Task: estimate the r²SCAN+rVV10//rev-vdW-DF2 result for the reaction SiH3CH3* → SiH2CH3* + H* on Co/Si-terminated CoSi(100) precovered with 1.9 (EtCp) per nm² (1.56 nm² cell) (remark: the same calculation in rev-vdW-DF2 missed its lab check on clean surfaces' barriers; the slab's lower magnetic state isn't used; the clean surface's cell may differ in width).
Answer: transition-state energy relative to that on the clean surface, both referenced to the gas phase 0.05 eV

Q: What does binary-encounter-Bethe (BEB) theory on G0W0 levels//ωB97X-D3(BJ) give for gaseous IrI(CO)3 (name: tricarbonyliodoiridium) (remark: not checked against measurements)?
A: The total electron-impact ionization cross section at 10 eV is 0.607 Å², the total electron-impact ionization cross section at 12 eV is 2.24 Å², the total electron-impact ionization cross section at 15 eV is 4.81 Å², the total electron-impact ionization cross section at 20 eV is 8.73 Å², the total electron-impact ionization cross section at 30 eV is 14.8 Å² and the total electron-impact ionization cross section at 50 eV is 19.5 Å².

Task: estimate the r²SCAN+rVV10 result for initially bare Au(100), after adsorbing 3.0 I per nm² (1.34 nm² cell) (remark: from a provisional projection).
Answer: bond-averaged I-Au ICOHP for added I atoms with Au coordination number 2 -1.55 eV and mean BO(I–Au) by ICOBI, added I bonded to 2 Au 0.29

Q: What does DFT-HSE06 give for S-substitutional Zn in freestanding ML 2H-WS2 (remark: not checked against measurements)?
A: The E_form⁰ with respect to hcp Zn and α-S is 4.00 eV.

Q: What does harmonic transition-state theory on rev-vdW-DF2 give for CH3CH* → CH3C* + H* on Hf/N-terminated HfN(100) (remark: this method missed its lab check on barriers)?
A: The lg(k_fwd/s⁻¹) at 200 °C is -0.3, the lg(k_fwd/s⁻¹) at 300 °C is 2.0, the lg(k_fwd/s⁻¹) at 400 °C is 3.5 and the log10 of the backward rate constant in site⁻¹ s⁻¹ at 300 °C and unit coverages is 5.8.

Q: What does optB88-vdW//rev-vdW-DF2 give for the reaction 1/2 [ScI3]2(g) + 6 SiH2I2(g) → ScSi(s) + 5 SiHI3(g) + 7/2 H2(g) (remark: this method missed its lab check, putting depositions too far uphill)?
A: The ZPE-uncorrected reaction energy (electronic energies only) is 1.21 eV, the thermodynamic driving force as ΔG of reaction at 200 °C, each gas at 1 bar is 0.36 eV, the thermodynamic driving force as ΔG of reaction at 300 °C, each gas at 1 bar is 0.21 eV and the thermodynamic driving force as ΔG of reaction at 400 °C, each gas at 1 bar is 0.05 eV.

Task: estimate the r²SCAN ΔSCF result for a Zn atom (neighbours O at 1.93, 1.96, 1.97 and 2.05 Å; nearest metal Zn at 3.08 Å; 2.43 Å from the defect) at interstitial H (charge +1; as a hydroxyl; nearest metals Zn at 2.4 Å, Zn at 2.5 Å, Zn at 2.6 Å, Zn at 2.7 Å and In at 2.7 Å) in In-Zn-O in the amorphous phase (In:Zn at. ratio 1:2) (remark: not checked against measurements; a learned potential made the glass; without the cell's charged background, about 0.2 eV higher per unit of positive charge).
Answer: Zn 2p core-level shift (CLS) from the mean Zn binding energy in the pristine film 0.14 eV

Task: estimate the DFT-HSE06 result for Si on Al's site next to interstitial N in wurtzite AlN [P63mc] (charge +1, spin 1/2, about Cs symmetry, nucleus: Si with 4 N at 1.70 to 1.76 Å, part of the defect, 1.7 Å from the atom with the most spin) (remark: the isotropic part lacks core polarization).
Answer: isotropic ²⁹Si hyperfine parameter A_iso 19.9 MHz and anisotropic part b of the silicon-29 hyperfine interaction (where A∥ = a + 2b) 0.82 MHz

Q: What does HSE06 on r²SCAN geometries give for an O atom (bonded to 3 In and 1 Zn; 3.44 Å from the defect) at an O vacancy with one H 3.4 Å away (charge -1; as H on metal; the missing O was bonded to 3 In and 1 Zn; the metals nearest to the vacant site are In at 1.7 Å, Zn at 2.0 Å, Zn at 2.2 Å, Zn at 2.7 Å and Zn at 3.0 Å) in In-Zn-O in the amorphous phase (In:Zn at. ratio 1:3) (remark: such values missed their lab check; a learned potential made the glass; it may ionize in a larger cell; metals trap two of the electrons, and in HSE06 such forms are almost never as stable as charge +1)?
A: The ¹⁷O NMR quadrupolar coupling parameter C_Q is -1.94 MHz.

Q: What does DFT-r2SCAN give for O_i at the Frank partial (vacancy type) in silicon (Si) [Fd-3m] (Burgers vector 1/3⟨111⟩, line along ⟨110⟩, fault plane (111), core structure: 5/7 ring, with every atom fourfold, one defect per 15.4 Å of line)?
A: The nearest-neighbor distance of O in bulk, q = 0 is 1.61 Å, the Lowdin charge of O, bulk defect in charge state 0 is -0.81 e and the relaxation volume in the bulk, charge state 0 is 12.3 Å^3.

Task: estimate the transition-state theory on HSE06-D3(BJ)//r²SCAN+rVV10 result for the reaction O-Zr(NMe2)(OH)2* + H2O → O-Zr(OH)3* + HNMe2 (co-reactant's ligand exchange; following O-H* + Zr(NMe2)4 → O-Zr(NMe2)3* + HNMe2 and then O-Zr(NMe2)3* + H2O → O-Zr(NMe2)2(OH)* + HNMe2 and then O-Zr(NMe2)2(OH)* + H2O → O-Zr(NMe2)(OH)2* + HNMe2; the grafted Zr is bonded to one O and one OH of the surface) on (101) surface of α-cristobalite SiO2 with 4.9 Q³ silanols per nm² (simulation box cross-sectional area: 1.63 nm2) (remark: r2SCAN+rVV10 missed its lab check on barriers).
Answer: log10 of the rate constant (s⁻¹) for reaction from the adsorbed state at 100 °C 8.9, log10 of the rate constant (s⁻¹) for reaction from the adsorbed state at 200 °C 9.9, log10 of the rate constant (s⁻¹) for reaction from the adsorbed state at 300 °C 10.6 and log10 of the rate constant (s⁻¹) for reaction from the adsorbed state at 400 °C 11.0

Q: What does ωB97M-V//r²SCAN+rVV10 give for the etch step (*N)2(*NH)SiF + HF(g) + NH3(g) → (*N)2SiF2···*NH2 + NH3(g) (HF adding across the Si-N back bond (to *NH), with NH3 as the proton's relay) on NH2/NH-terminated β-Si3N4(0001) (6.0 and 6.0 nm⁻², respectively) (periodic surface cell, 1.50 nm² in area) (remark: not checked against measurements)?
A: The combined adsorption energy of the two reactant molecules before reaction (negative = exothermic) is -1.13 eV, the ΔE_rxn (separated reactants → separated products) is 0.22 eV, the reaction energy from the separated reactants to the adsorbed products, before desorption is -0.21 eV and the energy of the desorbed gaseous product relative to its adsorbed state is 0.43 eV.